SnGe8Si3 [P3m1], As substituting for Ge (site 1 of 8), 1 in 32 by DFT-r2SCAN → a-axis lattice constant 4.021 Å, c 19.82 Å, mean dopant-site bond length (CN = 4) 2.498 Å, relative change in volume per atom 0.424 %
As$_{4}$BGa$_{4}$Sb [R3m, No. 160], neutral As vacancy (V$_\text{As}$) (site 1 of 4), relative to the pure elements, supercell of 40 atoms by r²SCAN+D3(BJ) → E$_{f}$ 2.05 eV
Ti2VTa3Ge3 [Amm2] by DFT (LDA) → DOS within ~0.4 eV of E$_{F}$ 0.819 states/eV per atom
MnNi$_{3}$SeTe$_{3}$ [R3m, No. 160] by MS1 → DOS within ~0.4 eV of E$_{F}$ 0.611 states/eV per atom
CuInMgTi, slab cut parallel to the (110) plane, around 11 angstroms thick, outermost indium swapped out for aluminum by PBEsol+DMFT → largest local d moment surviving at long times in the paramagnet 0.670 μ_B, largest instantaneous d-shell magnetic moment 1.808 μ_B, quasiparticle mass enhancement factor m*/m$_{b}$ 1.448
Au$_{5}$Ru$_{4}$ [I4/mmm, No. 139] by TM → DOS within ~0.4 eV of E$_{F}$ 1.054 states/eV per atom
Lu2Sc2In2O [Fmmm] by DFT-PBEsol (remark: doubtful: it relaxed to a cell whose proportions differ from the given one's by over 8%) → cell volume per atom 21.0 Å³/atom
Be$_{2}$Hf [P6/mmm, No. 191], (11$\bar{2}$0) surface plane, d$_{slab}$ = 5.7 Å by r²SCAN+rVV10 → E$_{vac}$ − E$_{F}$ 4.44 eV
SrRhGe3 [I4mm], neutral Ge-on-Rh antisite, 25-atom cell, from the pure elements by LAK → E$_{f}$ 2.05 eV
SrCoGe2 [R-3m], (11-20) surface, 8.0 Å film by DFT-r2SCAN (remark: doubtful) → max. atomic spin moment m$_{s}$ 1.627 μ_B
AlIn$_{2}$N$_{6}$Sc$_{3}$ [P$\bar{3}$m1, No. 164], neutral In vacancy (V$_\text{In}$), relative to the pure elements, supercell of 36 atoms by DFT-PBEsol (remark: doubtful) → E$_{f}$ 4.83 eV
FeGeTa [P$\bar{6}$2m, No. 189], (10$\bar{1}$0) surface plane, d$_{slab}$ = 21.4 Å by DFT-HSE06 → DOS within ~0.2 eV of E$_{F}$ 0.351 states/eV per atom, electron spin polarization in an energy window around E$_{F}$ 6.17 %, max. atomic spin moment m$_{s}$ 3.056 μ_B
MoNbSe$_{8}$Ta$_{2}$ [P$\bar{6}$m2, No. 187], Sb dopant on a Nb site (Sb$_\text{Nb}$), on 1 of 4 sublattice sites by MACE-MPA-0 (machine-learned potential) (remark: doubtful: it includes the strain energy of another functional's geometry) → substitution energy 3.51 eV
Cl$_{6}$Li$_{2}$Os [R$\bar{3}$, No. 148], Ta dopant on an Os site (Ta$_\text{Os}$), on 1 of 4 sublattice sites by N12-SX → total spin moment per cell 5 μ_B, max. atomic spin moment m$_{s}$ 1.387 μ_B
C$_{4}$CoCsO$_{4}$ [I$\bar{4}$, No. 82] by MS1 → computed maximum gap around the Fermi energy 4.245 eV, computed gap between the highest occupied and lowest unoccupied levels 4.245 eV
Ag$_{8}$Al [I4/mmm, No. 139], (100) surface plane, d$_{slab}$ = 4.3 Å by AM05 (remark: doubtful) → E$_{vac}$ − E$_{F}$ 3.98 eV
S$_{2}$Se$_{3}$TeZn$_{6}$ [P$\bar{4}$m2, No. 115], neutral Te-on-Se antisite defect (Te$_\text{Se}$) (site 1 of 2), cell size N$_{atoms}$ = 24 by r²SCAN0+SOC → computed maximum gap around the Fermi energy 2.826 eV, computed gap between the highest occupied and lowest unoccupied levels 2.826 eV
Br$_{4}$CaK$_{2}$, slab cut parallel to the (100) plane, thickness: approx. 12 Å, indexing: ordered cell by rev-vdW-DF2 → computed energy band gap 4.18 eV
As$_{2}$Sc$_{3}$ [Pnma, No. 62] by rMS-RPBEl → DOS within ~0.4 eV of E$_{F}$ 0.732 states/eV per atom
InMgSc$_{2}$ [Pmmm, No. 47], neutral In vacancy (V$_\text{In}$), cell size N$_{atoms}$ = 32 by TM → DOS within ~0.4 eV of E$_{F}$ 0.986 states/eV per atom
MnPt$_{3}$Si$_{4}$Sr$_{2}$ [C222, No. 21], Pd dopant on a Pt site (Pd$_\text{Pt}$) (4-fold site), on 1 of 9 sublattice sites by vdW-DF2 → DOS within ~0.4 eV of E$_{F}$ 0.565 states/eV per atom, electron spin polarization in an energy window around E$_{F}$ -6.72 %, total spin moment per cell 7.93 μ_B, max. atomic spin moment m$_{s}$ 2.757 μ_B
HfPd$_{3}$ [R$\bar{3}$m, No. 166], (0001) surface plane, d$_{slab}$ = 4.6 Å by DFT-r2SCAN → computed energy band gap 0.00 eV
In2GaAl3As6 [P3m1], neutral As vacancy (site 2 of 6), 36-atom cell, from the pure elements by PET-OMat-S+D3(BJ) (machine-learned potential) → E$_{f}$ 1.84 eV
In3GaAs4 [P-4m2], neutral As interstitial, 32-atom cell by DFT-HSE06 (remark: doubtful) → total spin moment per cell 1 μ_B
CdCl$_{2}$SSn [Cmcm, No. 63], ultrathin sheet, 2-layer-thick film by rVV10 → harmonic average of the effective mass of holes over crystal directions 3.209 m_e
GeO$_{4}$Ti [Pmc2$_{1}$, No. 26], neutral O vacancy (V$_\text{O}$) (next to 2 Ge and 1 Ti), relative to the pure elements, supercell of 24 atoms by DFT-r2SCAN → E$_{f}$ 3.64 eV
CaPPt$_{3}$ [C2/m, No. 12] by DFT-PBEsol → DOS within ~0.4 eV of E$_{F}$ 0.408 states/eV per atom
La9Ga4 [I4/m], (001) surface, 7.6 Å film by SevenNet-l3i5 (machine-learned potential) → specific surface energy 0.41 J/m²
Ga3Al2NP4 [Cm], (010) surface, 7.5 Å film by HISS → electron affinity (EA) 3.77 eV
Rh5NiIn6 [P2/m], (001) surface, 20.5 Å film by optB88-vdW → E$_{vac}$ − E$_{F}$ 4.53 eV
RbTlZn2Sb2 [P-3m1] by DFT-PBEsol (remark: without LO-TO splitting) → highest optical phonon frequency at Γ 206 1/cm
AgCu$_{6}$ [Immm, No. 71] by DFT-HSE06 (remark: doubtful: it includes the strain energy of another functional's geometry) → E$_{form}$ 0.05 eV/atom